Simulation summary

Q: What does PBEsol give for Re$_2$TaTi (Pmmm) (+2% biaxial strain in the (010) plane)?
A: The mean atomic volume is 15.7 A^3/atom.